Computed values

When LuCd3 intermetallic in Cmcm, no. 63 is calculated with r²SCAN, the formation energy is -0.25 eV per atom.
When ZrSnSe3 (zirconium tin selenide) in P21/m, no. 11 is calculated with rev-vdW-DF2, the formation energy is -0.98 eV per atom.
When Al2 H1 Si3 Th3 in P-62m, no. 189 is calculated with r²SCAN, the formation energy is -0.65 eV per atom.
We ran r²SCAN on RbBaNiH6 in F-43m and found that its formation energy is -0.36 eV per atom.
We ran r²SCAN on NiZrSe2 (nickel zirconium selenide) in P3m1, no. 156 and found that its formation energy is -1.09 eV per atom.
We ran r2SCAN+rVV10 on Na2Sr2O3 (sodium strontium oxide) in R-3m, no. 166 and found that its formation energy is -2.32 eV per atom.
When Rb6CdO4 (rubidium cadmium oxide) in P63mc, no. 186 is calculated with r²SCAN, the formation energy is -1.18 eV per atom.
When Ag2 Rb2 S1 Se1 in Amm2, no. 38 is calculated with r2SCAN+rVV10, the formation energy is -0.77 eV per atom.
We ran GGA-PBEsol on LiMg4Au5Ge5 (lithium magnesium gold germanide) in I-4, no. 82 and found that its formation energy is -0.35 eV per atom.
We ran r2SCAN+rVV10 on MnTlAs (manganese thallium arsenide) in P4/nmm, no. 129 and found that its formation energy is -0.29 eV per atom.
When PdAu2Hg in P4/mmm is calculated with r²SCAN, the formation energy is -0.13 eV per atom.
When Li4Mg2GaAl intermetallic in P-4m2, no. 115 is calculated with r²SCAN, the formation energy is -0.18 eV per atom.
When CsBaNiGa intermetallic in Cmcm, no. 63 is calculated with r²SCAN, the formation energy is -0.22 eV per atom.
When YbAg3 intermetallic in Pmmn, no. 59 is calculated with GGA-PBE, the formation energy is -0.22 eV per atom.
When Co1 F1 Li2 O2 in P-3m1, no. 164 is calculated with r2SCAN+U, the formation energy is -2.19 eV per atom.
When Rb2AgBiCl6 (rubidium silver bismuth chloride) in Fm-3m, no. 225 is calculated with HSE06+D3, the formation energy is -1.50 eV per atom.
We ran r²SCAN on Zr6OsBi2 intermetallic in P-6, no. 174 and found that its formation energy is -0.35 eV per atom.
When Cs2AgAlAs2 (cesium silver aluminum arsenide) in Ibam, no. 72 is calculated with r2SCAN+rVV10, the formation energy is -0.58 eV per atom.
When Zr4MoSb in P-3m1 is calculated with r²SCAN, the formation energy is -0.07 eV per atom.
We ran r2SCAN+rVV10 on KCuAl2Se4 (potassium copper aluminum selenide) in Ama2, no. 40 and found that its formation energy is -0.98 eV per atom.
We ran r2SCAN+rVV10 on Na2Li3Hg2Bi5 intermetallic in I4mm, no. 107 and found that its formation energy is -0.32 eV per atom.
We ran optB86b-vdW on NH3F8 in R3m and found that its formation energy is -1.03 eV per atom.
When TbAsO4 in I41/amd is calculated with r²SCAN, the formation energy is -2.62 eV per atom.
We ran r2SCAN+rVV10 on Rb2ZrSnTe4 (rubidium zirconium tin telluride) in Ama2, no. 40 and found that its formation energy is -0.95 eV per atom.